Simulation summary

hybrid DFT (HSE06) gives H interstitial near the amorphous Al2O3/amorphous InGa3Zn2O8 interface (1.4 Å into the amorphous InGa3Zn2O8 from interface 2, bonded to 1 O at charge +1, bonded to 2 Ga at charge -1) (remark: one site in one model; one charge is only metastable; the glass itself may hold the carrier; this method missed its lab check) an ε(+1/-1) − E_VBM, a-InGa3Zn2O8 of 3.67 eV, a separation between the amorphous InGa3Zn2O8 conduction-band edge and the +1/-1 trap level, EC − Et of -0.81 eV, an ε(+1/-1) − E_VBM, a-Al2O3 of 3.29 eV and a separation between the amorphous Al2O3 conduction-band edge and the +1/-1 trap level, EC − Et of 2.15 eV.